When Sr2Mg4CuAu [Amm2] (1 + 1 superlattice) is calculated with r2SCAN meta-GGA, the average distance from Cu to its 9 nearest neighbors is 2.951 Å. When Ti2W2Co2CuAg [Pm] (2 + 2 superlattice) is calculated with DFT (PBEsol), the average distance from Cu to its 9 nearest neighbors is 2.588 Å and the average distance from Ag to its 9 nearest neighbors is 2.705 Å.